Calculated properties

FeCoSn4 (I422, no. 97) by DFT-LDA -> density of states within about 0.4 eV of the Fermi level 0.794 states/eV per atom, spin polarisation near the Fermi level -27.24 %, largest spin moment on one atom 0.965 μB
SnI3 (C2/m, no. 12) by r²SCAN+D3(BJ) -> volume 48.8 Å³ per atom
ZnHg2TeSSe (P21) by WC (remark: doubtful: so small a gap may close between the k-points) -> calculated band gap 0.08 eV
SrTeF6 (C2/m, no. 12) by r2SCAN meta-GGA (remark: without LO-TO splitting) -> top optical phonon 562 cm⁻¹
Ag2CdZrS4 (I-42m, no. 121) by DFT-LDA -> energy of formation -0.74 eV per atom
W2O3 (R-3c, no. 167) by DFT (PBEsol) -> energy of formation -1.63 eV per atom
LiPbTeF (P4/nmm, no. 129), at 6 GPa by PET-OMat-S+D3(BJ) (machine-learned potential) -> volume 19.3 Å³ per atom
Ti2HgCl4 (C2/m, no. 12), at 2 GPa by rVV10 -> volume 22.8 Å³ per atom
FrBaF3 (R3c, no. 161) by DFT (PBEsol) -> volume 24.7 Å³ per atom
Li2CdI4 (I-42m, no. 121) by DFT (PBEsol) -> hole mass (harmonic mean over directions) 0.830 m_e, shear modulus (Hill average) 4.57 GPa, Young's modulus (Hill average) 11.91 GPa, elastic constant C11 12.88 GPa, elastic constant C12 7.18 GPa
FeRh2In (P4/mmm, no. 123), at 9 GPa by SCAN -> density of states within about 0.2 eV of the Fermi level 0.570 states/eV per atom, mean Fermi velocity 3.361 10⁵ m/s, spin polarisation near the Fermi level -44.46 %, largest spin moment on one atom 3.359 μB
SnPb3C2Ge2 (Pmm2, no. 25), (001) biaxial strain, ε = +0.8% by HSE06 hybrid DFT -> density of states within about 0.2 eV of the Fermi level 0.211 states/eV per atom, energy relative to the unstrained cell 1.047 meV/atom, mean in-plane stress, positive in tension 0.851 GPa
CSi2 (I-4m2, no. 119) by SCAN -> density of states within about 0.2 eV of the Fermi level 0.110 states/eV per atom
Ti2N (P-3m1, no. 164) by PET-OMat-S (machine-learned potential) (remark: without LO-TO splitting) -> top optical phonon 544 cm⁻¹
InCu2Sb (R-3m, no. 166) by PET-OMat-S (machine-learned potential) -> volume 19.9 Å³ per atom
In2Si2Te3S3 (Cm, no. 8) by HSE06+D3(BJ) -> bulk modulus 37 GPa